Simulation summary

At the HSE06 level, Ag2BeSnTe4 [#82] shows a calculated energy gap of 1.1 eV.

At the a search for surface states (r2SCAN) level, ordered Ga0.5Al0.5N [#156] (remark: may differ on a face or cut of like energy) shows a calculated energy depth to which empty surface states extend into the bandgap of 0.51 eV, a calculated extent of occupied surface states into the band gap of 0.27 eV and a calculated combined extension of occupied and unoccupied surface states into the gap of 0.78 eV.

According to r2SCAN, an Ag16PdTa15O48(11-20) slab [#148] has a surface formation energy of 1.2 J m⁻².

At the r2SCAN level, LiGe3P3 [Pbam] shows a mass density of 3.66 g cm⁻³, an energy above the lowest-energy combination of other phases of -2 meV/atom and a crystal binding energy relative to isolated atoms of 3.56 eV/atom.